r²SCAN+D3(BJ)+SOC predicts that TaW4Mo in P-3m1 has an electronic density of states near the Fermi level (within about 0.4 eV) of 0.387 states/eV per atom.

r²SCAN gives the (001) surface of Y5Fe2 in C2/c (10.3 Å film) a mean nearest-neighbour distance of 2.599 Å, a film thickness t from the outermost nuclear positions of 9.152 Å and a shortest interatomic distance of 2.341 Å.

r²SCAN gives W2Al5(100) in P4/mbm, tetragonal (18.2 Å thick film) an electronic density of states near the Fermi level (within about 0.2 eV) of 0.431 states/eV per atom.

PBEsol gives Ti3Sn in Pmmn, orthorhombic an electronic density of states near the Fermi level (within about 0.4 eV) of 1.119 states/eV per atom.

SCAN+rVV10 gives Se substituting for Cu in Cu2CdSiS4 in Pmn21 (1 in 8) a calculated largest gap near EF of 1.300 eV and a calculated E_LUMO − E_HOMO of 0.076 eV. Experiment gives undoped Cu2CdSiS4 (wurtz-stannite, Pmn21) a band gap of 2.45 eV (300 K, indirect).

PBEsol+DMFT predicts that Si_Pt in L12 Fe3Pt (1 of 8 replaced) has a largest long-lived d-shell local moment in the paramagnetic state of 1.905 μB and a largest instantaneous d-shell magnetic moment of 2.454 μB.

HSE06+D3 gives a sheet of SbAsO3 in P2_1/c, monoclinic (3 monolayers) an electron affinity of 1.73 eV.

PBEsol gives BeZn4S5 in R3m, rhombohedral an electron effective mass m* of 0.20 m_e.

r²SCAN predicts that neutral V_Al in Y3IrNi2Al3 in P31m, trigonal (cell size N_atoms = 27) has an average nearest-neighbor outward relaxation at the defect site of 0.024 Å and a largest host-atom relaxation distance of 0.343 Å.

PBEsol predicts that Zr substituting for Ta in Ta2VO6 in P42/mnm (1 in 8) (remark: not the ground state) has an energy of substitution of -2.02 eV.

HSE06 predicts that Hf_Ti in Ag4TiTe4 in I-42m, tetragonal (1 of 4 replaced) (remark: doubtful: it includes the strain energy of another functional's geometry) has an energy of substitution of -0.54 eV.

MACE-MPA-0 (machine-learned potential) gives neutral Al_Ni (site 1 of 2) in Co2PtNi2Al5 in P4mm, tetragonal (40 atoms per supercell, pure elements as reference) a ΔEf of 1.98 eV.